Calculated properties

Calculations on Y3GaSe2 (C2/m) with WC yield a computed energy gap of 0.00 eV.

Calculations on Zr2C (P-31m, #162) with SOGGA11 yield an E_form of -0.78 eV per atom.

Calculations on Ca3NbSn2O9 (P-3m1) with hybrid DFT (HSE06) (remark: doubtful: a missing or small moment may come from starting with too little spin, or none) yield a computed energy gap of 0.00 eV.

Calculations on Ba2TiGeO6 (Fm-3m) with rigid-ion Morse (force field) yield a volume of 12.4 A^3/atom.